First-principles data

According to r2SCAN meta-GGA, a-InGaZnO₄ with interstitial O (at a site where it rests at charge 0 as a peroxide ion, with O bonded to Ga at 1.86 Å, and O bonded to Zn at 2.01 Å, In at 2.15 Å, Fermi level at the conduction band minimum, against ½O2) (remark: a learned potential made the glass; not checked against measurements, and a related check on crystals missed; one site in one model; includes a lasting rearrangement of the glass) has an E^f (q = -2) of -1.23 eV.
At the HISS level, interstitial oxygen near the interface between amorphous HfO₂ and the underlying amorphous InGaZn₄O₇ (depth of 4.0 Å in amorphous InGaZn₄O₇ from interface 2, 1 O neighbor(s) in charge state +2, 4 Zn neighbor(s) in charge state -2) (remark: one site in one model; not converged with the cell's size; the same calculation in HSE06 missed its lab check) shows a Fermi level above the amorphous InGaZn₄O₇ VBM at which charge states +2 and +1 have equal formation energy of 1.45 eV and a Fermi level above the amorphous InGaZn₄O₇ VBM at which charge states +1 and 0 have equal formation energy of 1.59 eV.
According to r2SCAN meta-GGA, PtAl₂ [Fm3̄m] (cubic fluorite, compressed along [110] with the remaining strain components free to relax) (remark: past the first instability in r2SCAN) has a minimum Christoffel stiffness over all directions and polarizations (6% strain in compression) of 8.4 GPa.
According to r2SCAN ΔSCF on r2SCAN+rVV10 geometries, an S atom (bonded to 3 Ru of the surface) of adsorbed atomic S on (2×2)-O_hcp/Ru(0001) at θ_O = 0.25 (surface concentration Γ = 0.99 nm⁻²) has a S 2p3/2 BE (vs. EF, one-point calibration to experiment) of 161.41 eV.
According to rev-vdW-DF2, an ordered monolayer of the carboxylic acid C9H18O2 (R-COOH → RCOO* + ½ H2, R = octyl) on clean β-Mo₂N (001) surface (surface density 5.54 molecules per nm², 1 in each cell) (remark: this kind of calculation missed its lab check; r2SCAN+rVV10's magnetism here may be an artefact; such tilts were far too large) has an inclination of the molecular tails to the surface normal of 23 degrees.
At the HSE06 hybrid DFT level, substitutional C on the O site complexed with substitutional Sc on the Hf site (CO–ScHf) in monoclinic HfO₂ (charge +1, spin 1, on the O site with 3 Hf at a mean 2.08 Å, about C1 symmetry, nucleus: Hf with 6 O at 2.04 to 2.27 Å and 1 C at 2.46 Å, 2.46 Å from the atom with the most spin) (remark: the ground state is unsure; the isotropic part lacks core polarization) shows an isotropic component of the ¹⁷⁷Hf hyperfine tensor of 49.9 MHz and an axial part (A∥ − A_iso)/2 of the ¹⁷⁷Hf hyperfine tensor of 4.76 MHz.
At the HSE06 hybrid DFT level, substitutional C on the O site complexed with substitutional Sr on the Zr site (CO–SrZr) in monoclinic ZrO₂ [P2₁/c] (lowest-energy configuration for each charge state) (remark: a charge isn't stable at this strain; not checked against measurements) shows a strain-induced shift in formation energy under +2% in-plane biaxial strain on (001), charge state q = 0 of -298 meV.
At the HSE06 hybrid DFT level, an N atom (bonded to 4 Si at 1.73 to 1.93 Å; 5.0 Å from the defect's centre; 5.5 Å into the amorphous Si3N4 from the interface at the metal face (0001) of Al0.25Ga0.75N) at an N vacancy (charge +3; 3.7 Å into the amorphous Si3N4 from the interface at the N face (000-1) of Al0.25Ga0.75N) in a stack of Si3N4 on the polar faces of Al0.25Ga0.75N (remark: one small model of the interface; includes a wider rearrangement of the stack; atoms move off their sites; a bond of the stack has broken) shows an IAO partial charge on N in the ground state of -1.03 e.
At the r2SCAN molecular dynamics level, one impact of a neutral 50 eV Ar atom on β-Si3N4(0001) with 6.0 OH and 6.0 NH per nm² (incident along the normal, aimed at a point 0.1 Å from the highest Si atom, on a line that passes 0.96 Å from O 1.2 Å above the top and 1.84 Å from H 1.1 Å above the top, slab at 0 K) (remark: one trajectory, not a mean) shows a highest recoil energy among the slab's nitrogen atoms of 5.47 eV, a highest recoil energy among the slab's hydrogen atoms of 2.21 eV and a highest recoil energy among the slab's oxygen atoms of 12.95 eV.
At the rev-vdW-DF2 level, an interstitial oxygen impurity just beneath the (111) face of platinum (O coverage 14.8 atoms/nm² (7 per cell), most weakly bound atom at its most stable subsurface site within 2.15 Å of the surface, the rest staying adsorbed) (remark: a host atom moved far off its site; metastable, as a structure with a displaced host atom lies lower) shows a lowest of three vibrational eigenfrequencies with only the O atom free to move of 436 cm^-1, a ν_mid(O) (middle of 3 modes, fixed host) of 620 cm^-1 and a highest of the three O normal-mode frequencies in a rigid host of 659 cm^-1.
At the PBE0-D3(BJ) on r2SCAN+rVV10 geometries level, the reaction La-O + H2O → La-OH + H-O of one molecule with one La-O bond in amorphous La2O3 (at one 2.45 Å bond picked for a low transition state, with the attacked La bonded to 6 O, and the leaving O to 4 La at angles of 91°, 102° and 152° to the bond) (remark: barely checked against measurements; a learned potential made the glass; other bonds change too; probably about 0.2 eV too low, to judge by coupled cluster on molecules; the search is unsure in glasses with a metal; the attacked bond doesn't fully break) shows a relative TS energy ΔETS (w.r.t. the gas-phase reactant and guest-free glass) of -1.41 eV.
According to harmonic transition-state theory on r2SCAN+rVV10//rev-vdW-DF2, the reaction Co(CO)₃(NO)* → Co(CO)₃* + NO* on Co/Si-terminated CoSi(100) precovered with 12.8 H per nm² (in-plane cell area 1.17 nm²) (remark: the same calculation in rev-vdW-DF2 missed its lab check on clean surfaces' barriers; the layer rearranges into a higher form than its reference, and a lower one may exist; only an estimate, as no saddle converged; the slab's lower magnetic state isn't used; may be too fast, as any rise to the separated fragments isn't counted; further bonds break past the saddle) has a log10 of the reactive sticking coefficient at 300 °C, neglecting site blocking by the layer of -4.9.
According to G0W0@ωB97X-D3(BJ)//ωB97X-D3(BJ), gaseous CoCp(CO)(NH3) (name: ammine(carbonyl)(cyclopentadienyl)cobalt) (remark: not checked against measurements; a ground state's spin is unsure) has an ionisation energy of occupied level 25, counted from the highest, degenerate levels grouped of 26.2 eV, an ionisation energy of occupied level 26, counted from the highest, degenerate levels grouped of 28.8 eV and an ionisation energy of occupied level 27, counted from the highest, degenerate levels grouped of 33.9 eV.
At the rev-vdW-DF2 level, COOH adsorbed on the Al-terminated Ni₂Al₃(101̄1) surface shows a shortest O–Al bond length between adsorbate and surface of 1.92 Å, a shortest C–Al bond length between adsorbate and surface of 2.06 Å, a r_max(O–C), adsorbate-internal bonds of 1.33 Å and a d_O–H of the adsorbed species of 0.99 Å.
At the PW6B95-D3(BJ)//ωB97X-D3(BJ) level, the protolytic cleavage of a ligand from MoI₄ by (CH₃)₃CNH₂ yielding Mo((CH₃)₃CNH)I3 and HI in the gas phase (remark: the same calculation in ωB97M-V missed its lab check on transition metals' reaction enthalpies) shows a ΔrH(298 K) of 27.3 kJ mol⁻¹.
At the r2SCAN with semicore states level, a Zn atom (bonded to 4 O at 1.96 to 2.00 Å) in amorphous phase of In-Ga-Zn-O with 5:1:6 cation stoichiometry (quenched structure 6, no defects) (remark: such values missed their lab check; a learned potential made the glass) shows a C_Q(⁶⁷Zn) of 16.9 MHz.
At the r2SCAN meta-GGA level, the recoil ejection of F from the surface of H/Si(111) (initially one H atop each surface Si) with 3.5 × 10¹⁴ cm⁻² of added HF (outward normal impulse on the fluorine atom, bound to 1 surface silicon atom and recessed 0.28 Å from the highest atom, 1.15 nm² simulation cell at 0 K) (remark: on a coarse k-mesh that may miss the band edges) shows a calculated pre-recoil slab bandgap of 1.59 eV.
At the RPBE on rescaled r2SCAN geometries level, a free-standing 1.25 nm thick (101) film of IrSi [Pnma] (18 atomic layers thick, Ir surface and Si subsurface layers on each side, 0.21 Å apart before relaxation) (remark: not checked against measurements) shows an energy ΔE above the bulk crystalline phase (T = 0 K) of 0.287 eV/atom and an excess energy per unit nominal surface area at 0 K of 1.99 J m⁻².
At the r2SCAN+rVV10//rev-vdW-DF2 level, the reaction Rh(cod)(Cp)* → Rh(Cp)* + cod* on Rh(111) precovered with 7.6 O per nm² (1.57 nm² cell, cod: 1,5-cyclooctadiene) (remark: the same calculation in rev-vdW-DF2 missed its lab check on clean surfaces' barriers; the layer has a lower arrangement that the search missed; the saddle has no imaginary mode on a rigid slab; the energy of spin polarization is rev-vdW-DF2's; the search may have missed a lower arrangement of the layer; DFT didn't follow the whole path; the slab's lower magnetic state isn't used) shows a transition-state energy relative to the gas-phase reactant of 0.30 eV.
At the optB88-vdW//rev-vdW-DF2 level, the reaction TaCp2N* → TaCpN* + (Cp)* on N-terminated ε-TaN(10-11) (remark: this method puts whole depositions too far uphill; an adsorbate's ring lies on the surface, and has nearly left its metal) shows a reaction energy E_rxn, non-interacting separate adsorbates of -0.70 eV.
According to r2SCAN meta-GGA, the N-N pair (N off-centre on a vacant Ni site) in NiSi [Pnma] (MnP structure type, 96-site cell, pair separation 5.44 Å (site separation 4.08 Å), no common host neighbour, each N with 3 Si and 1 Ni neighbours) has a change in total relaxation volume on association of the two defects of -0.7 Å3, a largest shift in position of any host atom of 0.55 Å, a partial charge on nitrogen from Bader analysis of -2.18 e, a shortest N-Si interatomic distance, lower of 2 distinct values of 1.80 Å, a d_min(N–Si), higher of 2 distinct values of 1.81 Å and a smallest of the 2 distinct N off-site displacements of 1.00 Å.
According to HSE06 on r2SCAN geometries, an O atom (bonded to 3 Ga; 1.67 Å from the defect) at interstitial H (charge -1; as a hydroxyl; nearest metals Ga at 2.3 Å, Ga at 2.4 Å, Ga at 2.6 Å, Ga at 2.7 Å and Ga at 2.8 Å) in amorphous phase of In-Ga-Zn-O with 1:4:1 cation stoichiometry (remark: such values missed their lab check; a learned potential made the glass; metals trap two of the electrons, and in HSE06 such forms are almost never as stable as charge +1; includes a lasting rearrangement of the glass) has a ¹⁷O quadrupole coupling C_Q (eQV_zz/h) of 4.26 MHz.
At the rev-vdW-DF2//r2SCAN+rVV10 level, the reaction WF6 → WF5* + F* (dissociative adsorption) on TiN(100) surface, no adsorbates or surface termination groups (A = 1.16 nm² per surface cell) (remark: not checked against measurements; its electronic state is in doubt; the path was followed in a higher electronic state) shows a reaction energy relative to the separated reactants of -4.08 eV.
According to RPBE//r2SCAN+rVV10, the reaction AsH2C(CH3)3(g) → AsHC(CH3)3* + H* (dissociative adsorption) at the two atoms of one dimer (bare As and bare As) on clean AlAs(001) with the c(4×4)β reconstruction (dimer located midway along its block, lateral cell area 1.28 nm²) (remark: not checked against measurements; other bonds change too) has a reaction energy relative to the separated reactants of 1.48 eV.